DFT results

With TM, we obtain for Y2IrPd3Ga4 (P-4m2) a DOS within ~0.4 eV of EF of 0.551 states/eV per atom.

With DFT (LDA), we obtain for Lu2ScAlO6 (R3, No. 146) a calculated width of the largest electronic gap close to EF of 4.005 eV and a calculated energy gap between occupied and unoccupied states of 4.005 eV.

Calculations on a TiTe(0 1 0) slab (Pnma, No. 62) (11.0-Å-thick slab) with DFT-PBEsol yield a DOS within ~0.2 eV of EF of 0.893 states/eV per atom.

Calculations on Zn12SiGe5O24 (P1) with DFT-PBEsol yield a Voigt–Reuss–Hill shear modulus of 29.41 GPa, a Hill-averaged Young's modulus of 81.48 GPa, a maximum zone-centre phonon frequency ω_max of the modelled cell of 892.7 cm⁻¹, an energy of mixing ΔE_mix (reference states: Zn2SiO4 and Zn2GeO4, both in space group R-3) of 1.362 meV atom⁻¹, a Poisson's ratio (Hill) of 0.385 and a vL (polycrystal) of 5.798 km/s.

With EAM (force field), we obtain for Ag3Cu7 (P4/mmm, No. 123) (remark: doubtful: it relaxed to a cell whose proportions differ from the given one's by over 8%) a minimum optical phonon frequency ω_min at the Γ point (imaginary modes negative) of 46.88 cm⁻¹.

Calculations on FeCo3PtNi3 (R-3m, No. 166) with DFT (r2SCAN) yield an a of 5.054 Å and a cell parameter along the c axis of 12.48 Å.

With PET-OMAD-S (machine-learned potential), we obtain for Si2Ge (P43212) an atomic volume of 18.3 Å^3/atom.

With DFT (r2SCAN), we obtain for SrAu3Ge (C2/m, No. 12) an a of 8.877 Å, a b-axis length of 8.877 Å and a cell parameter along the c axis of 5.606 Å.

Calculations on NbV3S8 (Imm2) with SevenNet-0 (machine-learned potential) (remark: doubtful: it includes the strain energy of another functional's geometry) yield a ΔHf of -0.86 eV per atom.

Calculations on Rb2CuAuIBr5 (Fmm2, No. 42) with TPSS (remark: doubtful: it includes the strain energy of another functional's geometry) yield an energy of mixing ΔE_mix (reference states: Rb2CuAuI6 and Rb2CuAuBr6, both in space group I4/mmm) of -3.580 meV atom⁻¹.

Calculations on Ag3SbO4 (P-43n, No. 218) with vdW-DF3-opt1 yield a DOS within ~0.4 eV of EF of 0.400 states/eV per atom.

Calculations on Na6Np2O7N (Cm, No. 8) (middle pair) with DFT (r2SCAN) (remark: doubtful: it includes the strain energy of another functional's geometry) yield a pair binding energy (negative = bound) of 0.334 eV.

With TASK, we obtain for CrAl (Imma, No. 74) a DOS within ~0.2 eV of EF of 0.740 states/eV per atom and an average electron speed at the Fermi level of 3.103 10⁵ m/s.

With MACE-MPA-0 (machine-learned potential), we obtain for neutral interstitial Sn (Sn_i) in TiSn3S8 (R-3m, No. 166) (vs. pure elements, 24 atoms/cell) a defect formation energy of -0.09 eV.

With AM05, we obtain for a neutral Pd-site vacancy (V_Pd) in Pd2AuSi4 (R-3m, No. 166) (supercell size: 28 atoms) a DOS within ~0.4 eV of EF of 0.329 states/eV per atom.

Calculations on Hf6Ta4Ga5Ge (C2, No. 5) (middle pair) with DFT (r2SCAN) yield a DOS within ~0.4 eV of EF of 0.406 states/eV per atom and a pair binding energy (negative = bound) of 0.027 eV.

Calculations on a film with its surfaces parallel to the (100) planes of VPd2 (thickness ~12 Å, Ni replacing the outermost Pd atoms) with hybrid DFT (HSE06) yield a DOS within ~0.2 eV of EF of 0.569 states/eV per atom.

Calculations on Ga substituting for Ge (Ga_Ge) in Y3NiAl3Ge2 (P31m, No. 157) (1/6 substitution) with DFT (r2SCAN) yield a DOS within ~0.4 eV of EF of 0.415 states/eV per atom.

Calculations on Sr2MnCu3As4 (P-4m2, No. 115) with SevenNet-0 (machine-learned potential) (remark: not the ground state) yield a ΔHf of -0.52 eV per atom.

Calculations on Sn substituting for V in Sc3VO7 (C2221) (1 in 4) with hybrid DFT (HSE06) yield a calculated width of the largest electronic gap close to EF of 2.950 eV and a calculated energy gap between occupied and unoccupied states of 0.000 eV.

With DFT (r2SCAN), we obtain for neutral Ti on the Cu site (Ti_Cu) in Ti3Ru2Cu (P4/mmm, No. 123) (supercell size: 24 atoms) a DOS within ~0.4 eV of EF of 0.777 states/eV per atom.

Calculations on the (11-20) surface of InGa4P4As (R3m) (5.9 Å film) with DFT (r2SCAN) yield a calculated band gap of 0.72 eV.

With DFT-PBEsol, we obtain for In2Ga3PSb4 (R3m) a ΔHf of -0.07 eV per atom.

Calculations on BaCo2N2 (I4/mcm, No. 140) with HISS+SOC yield a DOS within ~0.2 eV of EF of 0.068 states/eV per atom.